1. cubic Y₂O₃, F_O, in its lowest form at each charge: DD-r2SCAN (remark: not checked against measurements) lowest eigenvalue of the elastic dipole tensor in charge state -1, with the Fermi level at the VBM (positive for lattice expansion) 5.0 eV, middle of the three eigenvalues of the elastic dipole P, charge state q = -1, Fermi level pinned at the VBM, P > 0 for expansion 6.0 eV, P1 in the -1 charge state for EF = Ev (elastic dipole principal values ordered P1 ≥ P2 ≥ P3, positive for dilatation of the crystal) 6.3 eV
2. InGaZnO₄ (P2/m), Geᵢ, with its cations ordered, in the lowest form on its migration path: hybrid DFT (HSE06) (remark: a rival form or path lies close; not checked against measurements) lowest eigenvalue of the elastic dipole tensor in charge state +2, with the Fermi level at the VBM (positive for lattice expansion) 18.1 eV, middle of the three eigenvalues of the elastic dipole P, charge state q = +2, Fermi level pinned at the VBM, P > 0 for expansion 21.0 eV, P1 in the +2 charge state for EF = Ev (elastic dipole principal values ordered P1 ≥ P2 ≥ P3, positive for dilatation of the crystal) 42.6 eV
3. 3C-SiC (F4̄3m), Nᵢ, in its lowest form at each charge: hybrid DFT (HSE06) (remark: not checked against measurements) lowest eigenvalue of the elastic dipole tensor in charge state +2, with the Fermi level at the VBM (positive for lattice expansion) 10.1 eV, middle of the three eigenvalues of the elastic dipole P, charge state q = +2, Fermi level pinned at the VBM, P > 0 for expansion 12.1 eV, P1 in the +2 charge state for EF = Ev (elastic dipole principal values ordered P1 ≥ P2 ≥ P3, positive for dilatation of the crystal) 21.8 eV
4. BN (F4̄3m), Si_B–Hᵢ pair, in its lowest form at each charge: DD-r2SCAN (remark: the pair may not be bound; not checked against measurements) lowest eigenvalue of the elastic dipole tensor in charge state +2, with the Fermi level at the VBM (positive for lattice expansion) 21.9 eV, middle of the three eigenvalues of the elastic dipole P, charge state q = +2, Fermi level pinned at the VBM, P > 0 for expansion 23.2 eV, P1 in the +2 charge state for EF = Ev (elastic dipole principal values ordered P1 ≥ P2 ≥ P3, positive for dilatation of the crystal) 42.6 eV
5. sapphire (Al₂O₃), Rh_Al, in its lowest form at each charge: DFT (r2SCAN) (remark: the supercell may bias an open shell's anisotropy; not checked against measurements) lowest eigenvalue of the elastic dipole tensor in charge state -1, with the Fermi level at the VBM (positive for lattice expansion) 8.6 eV, middle of the three eigenvalues of the elastic dipole P, charge state q = -1, Fermi level pinned at the VBM, P > 0 for expansion 16.3 eV, P1 in the -1 charge state for EF = Ev (elastic dipole principal values ordered P1 ≥ P2 ≥ P3, positive for dilatation of the crystal) 21.5 eV
6. wurtzite GaN (P63mc), Zn on Ga's site next to a vacancy of Ga, in the lowest form on its migration path: DFT (PBEsol) (remark: the pair may not be bound; a rival form or path lies close; not checked against measurements) lowest eigenvalue of the elastic dipole tensor in charge state -4, with the Fermi level at the VBM (positive for lattice expansion) 4.9 eV, middle of the three eigenvalues of the elastic dipole P, charge state q = -4, Fermi level pinned at the VBM, P > 0 for expansion 4.9 eV, P1 in the -4 charge state for EF = Ev (elastic dipole principal values ordered P1 ≥ P2 ≥ P3, positive for dilatation of the crystal) 14.8 eV
7. monoclinic ZrO₂, Zrᵢ, in its lowest form at each charge: hybrid DFT (HSE06) (remark: a doubtful state; not checked against measurements) lowest eigenvalue of the elastic dipole tensor in charge state +4, with the Fermi level at the VBM (positive for lattice expansion) 16.2 eV, middle of the three eigenvalues of the elastic dipole P, charge state q = +4, Fermi level pinned at the VBM, P > 0 for expansion 32.1 eV, P1 in the +4 charge state for EF = Ev (elastic dipole principal values ordered P1 ≥ P2 ≥ P3, positive for dilatation of the crystal) 34.4 eV
8. CaF₂ (Fm3̄m), Hᵢ–Hᵢ pair, in its lowest form at each charge: DD-r2SCAN (remark: the pair may not be bound; not checked against measurements) lowest eigenvalue of the elastic dipole tensor in charge state +2, with the Fermi level at the VBM (positive for lattice expansion) 4.4 eV, middle of the three eigenvalues of the elastic dipole P, charge state q = +2, Fermi level pinned at the VBM, P > 0 for expansion 6.2 eV, P1 in the +2 charge state for EF = Ev (elastic dipole principal values ordered P1 ≥ P2 ≥ P3, positive for dilatation of the crystal) 17.4 eV
9. ordered Hf₀.₅Zr₀.₅O₂ (Pc), S_O, an ordered alloy, in its lowest form at each charge: hybrid DFT (HSE06) (remark: not checked against measurements) minimum principal component of the elastic dipole tensor for q = 0 (positive = expansive) 1.6 eV, second-largest principal component of the elastic dipole tensor for charge state 0 (positive if the defect expands the lattice) 14.0 eV, largest eigenvalue of the defect force-dipole tensor at charge 0 (positive when the defect expands the lattice) 22.1 eV
10. wurtzite AlN (P63mc), Ru on Al's site, in its lowest form at each charge: DD-r2SCAN (remark: the spin is unsure; not checked against measurements) lowest eigenvalue of the elastic dipole tensor in charge state -1, with the Fermi level at the VBM (positive for lattice expansion) -3.9 eV, middle of the three eigenvalues of the elastic dipole P, charge state q = -1, Fermi level pinned at the VBM, P > 0 for expansion 17.5 eV, P1 in the -1 charge state for EF = Ev (elastic dipole principal values ordered P1 ≥ P2 ≥ P3, positive for dilatation of the crystal) 17.5 eV
11. monoclinic HfO2 (P21/c), B on Hf's site, in its lowest form at each charge: hybrid DFT (HSE06) (remark: not checked against measurements) lowest eigenvalue of the elastic dipole tensor in charge state -1, with the Fermi level at the VBM (positive for lattice expansion) -4.7 eV, middle of the three eigenvalues of the elastic dipole P, charge state q = -1, Fermi level pinned at the VBM, P > 0 for expansion 1.0 eV, P1 in the -1 charge state for EF = Ev (elastic dipole principal values ordered P1 ≥ P2 ≥ P3, positive for dilatation of the crystal) 7.7 eV
12. hexagonal La₂O₃ (P3̄m1), N_O–N_O pair, in its lowest form at each charge: hybrid DFT (HSE06) (remark: the pair may not be bound; not checked against measurements) lowest eigenvalue of the elastic dipole tensor in charge state -2, with the Fermi level at the VBM (positive for lattice expansion) 3.4 eV, middle of the three eigenvalues of the elastic dipole P, charge state q = -2, Fermi level pinned at the VBM, P > 0 for expansion 10.0 eV, P1 in the -2 charge state for EF = Ev (elastic dipole principal values ordered P1 ≥ P2 ≥ P3, positive for dilatation of the crystal) 10.4 eV
13. ZrSiO4 (I41/amd), Al on Si's site, in its lowest form at each charge: hybrid DFT (HSE06) (remark: not checked against measurements) lowest eigenvalue of the elastic dipole tensor in charge state -1, with the Fermi level at the VBM (positive for lattice expansion) 5.6 eV, middle of the three eigenvalues of the elastic dipole P, charge state q = -1, Fermi level pinned at the VBM, P > 0 for expansion 5.6 eV, P1 in the -1 charge state for EF = Ev (elastic dipole principal values ordered P1 ≥ P2 ≥ P3, positive for dilatation of the crystal) 12.9 eV
14. quartz (SiO₂) (P3₂21), Tc_Si, in its lowest form at each charge: DD-r2SCAN (remark: the supercell may bias an open shell's anisotropy; not checked against measurements) lowest eigenvalue of the elastic dipole tensor in charge state -1, with the Fermi level at the VBM (positive for lattice expansion) 2.0 eV, middle of the three eigenvalues of the elastic dipole P, charge state q = -1, Fermi level pinned at the VBM, P > 0 for expansion 6.4 eV, P1 in the -1 charge state for EF = Ev (elastic dipole principal values ordered P1 ≥ P2 ≥ P3, positive for dilatation of the crystal) 14.0 eV
15. zincblende GaP, Bᵢ, in the lowest form on its migration path: hybrid DFT (HSE06) (remark: not checked against measurements) lowest eigenvalue of the elastic dipole tensor in charge state +1, with the Fermi level at the VBM (positive for lattice expansion) 0.5 eV, middle of the three eigenvalues of the elastic dipole P, charge state q = +1, Fermi level pinned at the VBM, P > 0 for expansion 8.3 eV, P1 in the +1 charge state for EF = Ev (elastic dipole principal values ordered P1 ≥ P2 ≥ P3, positive for dilatation of the crystal) 17.9 eV
16. θ-CuAl₂ (I4/mcm), Cd_Al: DFT (PBEsol) (remark: not checked against measurements) P_min, lowest principal value of the elastic dipole tensor Pij (P > 0 for expansion) 2.3 eV, second-largest principal component of the elastic dipole tensor (positive if the defect expands the lattice) 3.3 eV, maximum eigenvalue of the elastic dipole tensor Pij (positive = expansive) 4.9 eV
17. beta-Ga₂O₃ (C2/m), N_O–Va_Ga pair, in its lowest form at each charge: DD-r2SCAN (remark: the supercell may bias an open shell's anisotropy; not checked against measurements) lowest eigenvalue of the elastic dipole tensor in charge state +3, with the Fermi level at the VBM (positive for lattice expansion) -7.8 eV, middle of the three eigenvalues of the elastic dipole P, charge state q = +3, Fermi level pinned at the VBM, P > 0 for expansion -1.9 eV, P1 in the +3 charge state for EF = Ev (elastic dipole principal values ordered P1 ≥ P2 ≥ P3, positive for dilatation of the crystal) 6.7 eV
18. rutile SnO₂ (P4₂/mnm), Oᵢ, in its lowest form at each charge: DD-r2SCAN (remark: not checked against measurements) lowest eigenvalue of the elastic dipole tensor in charge state +2, with the Fermi level at the VBM (positive for lattice expansion) 6.2 eV, middle of the three eigenvalues of the elastic dipole P, charge state q = +2, Fermi level pinned at the VBM, P > 0 for expansion 10.7 eV, P1 in the +2 charge state for EF = Ev (elastic dipole principal values ordered P1 ≥ P2 ≥ P3, positive for dilatation of the crystal) 14.4 eV
19. wurtzite ZnO, Cu_Zn–Va_O pair, in its lowest form at each charge: DD-r2SCAN (remark: not checked against measurements) lowest eigenvalue of the elastic dipole tensor in charge state +1, with the Fermi level at the VBM (positive for lattice expansion) 8.4 eV, middle of the three eigenvalues of the elastic dipole P, charge state q = +1, Fermi level pinned at the VBM, P > 0 for expansion 10.4 eV, P1 in the +1 charge state for EF = Ev (elastic dipole principal values ordered P1 ≥ P2 ≥ P3, positive for dilatation of the crystal) 12.3 eV
20. zincblende GaAs, C_As–Va_As pair, in its lowest form at each charge: hybrid DFT (HSE06) (remark: the pair may not be bound) lowest eigenvalue of the elastic dipole tensor in charge state -2, with the Fermi level at the VBM (positive for lattice expansion) -28.1 eV, middle of the three eigenvalues of the elastic dipole P, charge state q = -2, Fermi level pinned at the VBM, P > 0 for expansion -26.1 eV, P1 in the -2 charge state for EF = Ev (elastic dipole principal values ordered P1 ≥ P2 ≥ P3, positive for dilatation of the crystal) -12.5 eV
21. diamond cubic Si, Ag_Si, in its lowest form at each charge: DD-r2SCAN lowest eigenvalue of the elastic dipole tensor in charge state -2, with the Fermi level at the VBM (positive for lattice expansion) -2.0 eV, middle of the three eigenvalues of the elastic dipole P, charge state q = -2, Fermi level pinned at the VBM, P > 0 for expansion 4.8 eV, P1 in the -2 charge state for EF = Ev (elastic dipole principal values ordered P1 ≥ P2 ≥ P3, positive for dilatation of the crystal) 4.8 eV
22. L12 Al₃Sc, Ru_Al: DFT (PBEsol) (remark: not checked against measurements) P_min, lowest principal value of the elastic dipole tensor Pij (P > 0 for expansion) -2.2 eV, second-largest principal component of the elastic dipole tensor (positive if the defect expands the lattice) -1.4 eV, maximum eigenvalue of the elastic dipole tensor Pij (positive = expansive) -1.4 eV
23. bcc W, Heᵢ, in the lowest form on its migration path: DFT (PBEsol) (remark: this method missed its lab check) P_min, lowest principal value of the elastic dipole tensor Pij (P > 0 for expansion) 10.0 eV, second-largest principal component of the elastic dipole tensor (positive if the defect expands the lattice) 10.7 eV, maximum eigenvalue of the elastic dipole tensor Pij (positive = expansive) 10.7 eV
24. β-Si₃N₄ (P6₃/m), B_Si–C_Si pair, in its lowest form at each charge: DD-r2SCAN (remark: the supercell may bias an open shell's anisotropy; not checked against measurements) lowest eigenvalue of the elastic dipole tensor in charge state +1, with the Fermi level at the VBM (positive for lattice expansion) -34.3 eV, middle of the three eigenvalues of the elastic dipole P, charge state q = +1, Fermi level pinned at the VBM, P > 0 for expansion -15.2 eV, P1 in the +1 charge state for EF = Ev (elastic dipole principal values ordered P1 ≥ P2 ≥ P3, positive for dilatation of the crystal) -3.6 eV